Calculations on Ag1 Al3 Ti2 (space group P2/m, monoclinic) with DFT (PBEsol) yield a cell volume per atom of 15.8 A^3/atom.